Calculated properties

Calculations on C on O's site next to La on Zr's site in HfZrO4 in Pc (polar orthorhombic phase, Hf and Zr in alternate (001) planes, charge +1, at a 4-fold site of O, C1 symmetry, local vibrational mode: the only one) with PBEsol at r²SCAN's lattice (remark: its lab check passed, but had no case like this; the structure may be metastable in r2SCAN) yield a harmonic vibrational frequency of 871 cm⁻¹.

With LAK on r²SCAN geometries, we obtain for an O atom (bonded to 1 In, 1 Ga and 2 Zn; 3.19 Å from the defect) at interstitial H (charge -1; as H on metal; nearest metals Zn at 1.7 Å, Zn at 1.8 Å, Zn at 1.9 Å, Zn at 2.4 Å and Ga at 3.1 Å) in amorphous In-Ga-Zn oxide (In:Ga:Zn = 1:3:6) (remark: such values missed their lab check; a learned potential made the glass; usually not the lowest form at this charge; includes a lasting rearrangement of the glass) a ¹⁷O quadrupole coupling constant (C_Q) of 2.09 MHz.

Calculations on the H-decorated V_N near the interface between HfO$_{2}$ and GaN(0001) (at a depth of 1.5 Å in GaN, measured from interface 1 between its Ga face (0001) and HfO$_{2}$) with DFT-r2SCAN (remark: one site in one model; includes a wider rearrangement of the stack; its depth differs with its charge; not checked against measurements) yield a binding energy E$_{b}$ referenced to an isolated H atom, positive for a bound state, with the defect charge unchanged at 0 of 2.80 eV, a binding energy E$_{b}$ referenced to an isolated H atom, positive for a bound state, with the defect charge unchanged at -1 of 2.08 eV and a binding energy E$_{b}$ referenced to an isolated H atom, positive for a bound state, with the defect charge unchanged at -2 of 2.61 eV.

Calculations on Zn on Si's site next to interstitial Co in diamond cubic Si in Fd-3m (net spin 1 μB at charge 0 and 2 μB at charge -1) with DFT-HSE06 (remark: the spin is unsure; such values missed their lab check) yield a reorganisation energy λ for q = 0, starting at the q = -1 equilibrium geometry of 0.11 eV, a Huang-Rhys parameter for charge state 0, from the relaxed geometry of charge state -1 of 5.4, a 1D effective phonon energy ħΩ, charge 0, 0/-1 CCD of 19 meV, a reorganisation energy λ for q = -1, starting at the q = 0 equilibrium geometry of 0.13 eV, a Huang-Rhys parameter for charge state -1, from the relaxed geometry of charge state 0 of 5.9 and a 1D effective phonon energy ħΩ, charge -1, 0/-1 CCD of 23 meV.

With RPBE//rev-vdW-DF2, we obtain for the reaction RuCp2* + H* → Ru(Cp)* + CpH* on Al/Ru-terminated RuAl(110) (remark: this method puts whole depositions too far uphill) a surface reaction energy ΔE, each adsorbate in its own cell of -1.00 eV.

With ωB97M-V/SMD//B3LYP-D4, we obtain for the peracetic-acid-mediated oxidation of the Si-C linkage of Si(OSiH$_{3}$)$_{2}$(OH)-CH$_{3}$ (cluster model of low-k OSG) in water (3 additional explicit water molecules, 1 M etchant, stepwise oxidation) (remark: this method missed its lab check; probably too high, as this functional overestimates saddles with a long O-O bond) an in vacuo electronic energy contribution to the free energy of activation at 25 °C of 102.3 kJ mol⁻¹, a continuum solvation term of the activation Gibbs energy ΔG‡ at 25 °C of -4.4 kJ mol⁻¹, a ΔZPE‡ at 25 °C of 3.3 kJ mol⁻¹, a thermal enthalpy component of the free energy barrier at 25 °C of -0.6 kJ mol⁻¹ and an entropy correction (-TΔS) to the Gibbs activation energy at 25 °C of 59.5 kJ mol⁻¹.

With PBE0-D3(BJ)//ωB97X-D3(BJ), we obtain for an intermediate of the gas-phase ligand exchange Ni(acac)2 + AlH(CH3)2 → NiH(acac) + Al(acac)(CH3)2 (triplet, with both the old and the new bonds; acac: acetylacetonate) (remark: not checked against measurements; a ground state's spin is unsure) a relative enthalpy at 298 K (vs. separated reactants) of -149.4 kJ mol⁻¹.

Calculations on TiSi$_{2}$ in P6$_{2}$22 (C40-type, sheared along [$\bar{1}$2$\bar{1}$$\bar{3}$] on the (11$\bar{2}$1) plane, remaining stresses relaxed to zero) with DFT-r2SCAN (remark: not checked against measurements) yield a shear strain (engineering) at peak stress of 24.5 %.